Se4 W3 [R$\bar{3}$, rhombohedral]; r²SCAN+rVV10; crystallographic density D$_{x}$ 9.66 g cm⁻³; cohesive energy per atom 5.51 eV atom⁻¹; DOS(E$_{F}$) 0.544 per eV per atom
NbB3O7 [Cmm2]; DFT-r2SCAN; crystallographic density D$_{x}$ 4.01 g cm⁻³; decomposition energy ΔE$_{d}$ (compound minus competing phases) 145 meV per atom; cohesive energy per atom 6.62 eV atom⁻¹
Li2 Mg2 Mo3 O8 [Cm, monoclinic]; DFT-PBEsol; crystallographic density D$_{x}$ 5.47 g cm⁻³
Y12ZrPd12Sn11 [Amm2]; DFT-r2SCAN; crystallographic density D$_{x}$ 7.89 g cm⁻³; decomposition energy ΔE$_{d}$ (compound minus competing phases) 28 meV per atom; cohesive energy per atom 4.83 eV atom⁻¹; DOS(E$_{F}$) 0.43 per eV per atom